Q: What does RPBE on r2SCAN+rVV10 geometries give for the short-circuited TiN(111)/Pca2_1-Hf0.5Zr0.5O2(001)/TiN(111) heterostructure with each electrode terminated by its Ti plane (8 cation planes thick, ordered alloy, rock-salt TiN strained to fit the film, abrupt single-domain model, polarization counted from cubic fluorite, with Zr in place of all the outermost cations at its top interface, polarized away from the top interface) (remark: not checked against measurements; the film became distorted at an interface; the reference film became distorted at an interface)?
A: The shift of the top interface's electron barrier from the stoichiometric interface's is 0.06 eV.

Task: estimate the TASK on r2SCAN+rVV10 geometries result for a shorted capacitor of polar (Pca21) ZrO2 (001) between W(110) electrodes (8 cation planes thick, bcc W strained to fit the film, abrupt single-domain model, polarization counted from cubic fluorite, with 1/2 F added for each outermost cation at its top interface, polarized away from the top interface) (remark: not checked against measurements).
Answer: shift of the top interface's electron barrier from the stoichiometric interface's -0.32 eV

Task: estimate the RPBE on r2SCAN+rVV10 geometries result for a shorted capacitor of wurtzite Al0.67Sc0.33N (0001) between Ti-ended TiN(111) electrodes (8 cation planes thick, ordered alloy with zigzag chains of the rarer cation, rock-salt TiN strained to fit the film, abrupt single-domain model, with 1/3 N removed and 1/3 O added for each outermost cation at its top interface, polarized toward the top interface) (remark: not checked against measurements; the electrode is strained by up to 5.6%).
Answer: shift of the top interface's electron barrier from the stoichiometric interface's -0.89 eV